DFT results

When CrCo4Rh4 [Cm] is calculated with MACE-MPA-0 (machine-learned potential), the transverse wave speed cT in a polycrystalline solid is 3.379 km s⁻¹ and the θD from the mean sound velocity is 480.2 K.
We ran HSE06 on Y3RhAgPdGa3 [P-6] and found that its formation energy per atom is -0.84 eV per atom.
When Ti6MoCo5 [Cmmm] is calculated with r²SCAN, the a-axis length is 4.209 angstrom, the length of lattice vector b is 12.62 angstrom, the cell length c is 6.003 angstrom, the mass per unit volume is 7.058 g cm⁻³, the mean NN distance is 2.551 angstrom and the minimum distance between any two atoms is 2.533 angstrom.
We ran HSE06 on Ag_{Zn} in hexagonal zinc sulphide (sublattice concentration 1/18) and found that its calculated largest eigenvalue gap in the neighborhood of the Fermi level is 2.747 eV and its maximum atom-resolved spin moment is 0.145 μ_B. Experiment gives undoped ZnS (2H, P63mc) a band gap of 3.91 eV (2 K, gap at Gamma).
When a (1 0 0)-oriented surface of ordered InP0.2As0.4Sb0.4 [I-4m2] (4.4-Å-thick slab) is calculated with LDA, the conduction band minimum below the vacuum level is 3.99 eV.
When Ta_{Hf} in HfZr3WC5 [R3m] (sublattice concentration 1/4) is calculated with r2SCAN+SOC (remark: doubtful: the cells may differ in a second way, such as a distortion that only some of them made, so their differences needn't come from the stated change), the density of states within about 0.4 eV of the Fermi energy is 0.189 states/eV per atom.
We ran PBEsol on S substituting for F in a sheet of UO2F2 (1 in 14) and found that its a-axis length is 4.217 angstrom, its vertical height h between the lowest and highest atoms is 3.834 angstrom, its average of the 6 shortest interatomic distances from the doping site is 2.730 angstrom and its ΔA_atom/A_atom is 1.267 %.
When a (11-20)-oriented surface of AlNbC2 [R-3m] (6.2-Å-thick slab) is calculated with PBEsol, the WF is 4.35 eV.
We ran HSE06 on Va_{Ti}⁰ in TiRhPdCu [Pmmm] (32-atom supercell, referenced to the pure elements) (remark: doubtful: it includes the strain energy of another functional's geometry) and found that its ΔEf is 3.12 eV.
When Mo3Sb [Pm-3n] is calculated with r²SCAN, the compression modulus is 236 GPa.
When a (1 0 1)-oriented surface of SrNi2Ge2 [I4/mmm] (3.8-Å-thick slab) is calculated with HSE06, the calculated band gap Eg is 0.00 eV. As measured, bulk SrNi2Ge2 (ThCr2Si2 type, I4/mmm) has a band gap of 0 eV (a metal, no gap).
When Bi_{Sr} (8-fold site) in strontium orthogermanate [P21/c] (sublattice concentration 1/8) is calculated with HSE06, the a-axis length is 5.917 angstrom, the length of lattice vector b is 7.284 angstrom, the cell length c is 11.17 angstrom, the average of the 8 shortest interatomic distances from the doping site is 2.737 angstrom and the atomic volume change ΔΩ/Ω0 is 2.917 %.
We ran r²SCAN on a (1 0 1)-oriented surface of Y2ScIn2 [P4/mbm] (7.6-Å-thick slab) and found that its density of states within about 0.2 eV of the Fermi energy is 1.062 states/eV per atom.
We ran HSE06 on a (0 0 1)-oriented surface of CeAgSi2 [Cmcm] (6.2-Å-thick slab) (remark: doubtful: it includes the strain energy of another functional's geometry) and found that its surface formation energy is 1.20 J/m2.
We ran HISS on a (1 0 0)-oriented surface of ordered Ga0.2Al0.8P0.2Sb0.8 [Imm2] (6.4-Å-thick slab) and found that its calculated minimum vertical band gap is 1.035 eV.
When CsAgRuBr5Cl [P1] is calculated with HSE06, the net magnetic moment μ is 0.22 μB per atom.
When a (1 0 0)-oriented surface of PdPtGe [P4/nmm] (7.7-Å-thick slab) is calculated with r²SCAN, the mean NN distance is 2.451 angstrom, the z_max − z_min of the slab's atomic positions is 5.984 angstrom and the minimum distance between any two atoms is 2.436 angstrom.
When Ni6InAl [P4/mmm] is calculated with PBEsol, the a-axis length is 3.615 angstrom, the cell length c is 7.162 angstrom, the mass per unit volume is 8.764 g cm⁻³, the mean NN distance is 2.491 angstrom and the Al–neighbour distance averaged over the 12 closest atoms is 2.498 angstrom.
When SnGe2Te3 [P21/m] is calculated with HSE06, the calculated band gap Eg is 0.20 eV.
We ran r²SCAN on Va_{P}⁰ (next to 1 B) in Ga3Al2B3P8 [P222] (32-atom supercell) and found that its total spin moment per cell is 0.994 μ_B and its maximum atom-resolved spin moment is 0.159 μ_B.
When a (0001)-oriented surface of Mg2Sc2Ag3 [R-3m] (21.3-Å-thick slab) is calculated with vdW-DF, the density of states within about 0.2 eV of the Fermi energy is 0.644 states/eV per atom.
When Co substituting for Ga in GaS [R-3m] (1 in 14) is calculated with r2SCAN+rVV10, the ΔE_sub is 1.55 eV.
We ran PBEsol on InAl3P3Sb [Pm] and found that its electron effective mass is 0.31 m_0.
When a (11-20)-oriented surface of SrAu2Ga [P63/mmc] (11.3-Å-thick slab) is calculated with r²SCAN, the mean NN distance is 2.782 angstrom, the z_max − z_min of the slab's atomic positions is 9.000 angstrom and the minimum distance between any two atoms is 2.611 angstrom.
When the (11-20) surface of FrRuF6 [R-3m] (8.1 Å film) is calculated with PBEsol, the conduction band minimum below the vacuum level is 6.21 eV.
When a neutral Mo vacancy in VRuMo2O10 [P4] (28-atom cell) is calculated with OFR2, the density of states within about 0.4 eV of the Fermi energy is 0.176 states/eV per atom, the spin polarisation of the electronic states near the Fermi level is 51.42 %, the total spin moment per cell is 1.636 μ_B and the maximum atom-resolved spin moment is 0.358 μ_B.
We ran r2SCAN+rVV10 on Ni2AgCu5 [Pmm2] (remark: doubtful: it includes the strain energy of another functional's geometry) and found that its formation energy per atom is 0.10 eV per atom.
We ran PET-OMat-S (machine-learned potential) on Va_{As}⁰ (site 1 of 2) in GaAl2N2As [P1] (24-atom supercell, referenced to the pure elements) and found that its ΔEf is 0.98 eV.
We ran r²SCAN on Na substituting for Zr (site 1 of 3) in Zr5NbC5 [C2/m] (1 in 15) and found that its density of states within about 0.4 eV of the Fermi energy is 0.294 states/eV per atom.
When Br_{Se} in Ag3NO3Se [R3c] (sublattice concentration 1/4) is calculated with PBEsol+D3(BJ) (remark: doubtful), the total spin moment per cell is 0.000 μ_B and the maximum atom-resolved spin moment is 0.000 μ_B.
When ordered ScIn0.8Ga0.2 [P4/mmm] is calculated with LDA, the density of states within about 0.2 eV of the Fermi energy is 0.913 states/eV per atom.
When Ga_{Al} (12-fold site) in CaRhAl5 [P4/mmm] (sublattice concentration 1/20) is calculated with PBEsol, the ΔE_sub is -0.22 eV.